Within r²SCAN+rVV10, one Au adatom on unpassivated Si(100) with buckled Si–Si dimers in a p(2×2) arrangement (unreacted with the surface) (remark: this method missed its lab check; may include a change of the surface itself) is found to have an adatom binding energy Eb, free-atom reference (positive = bound) of 3.75 eV.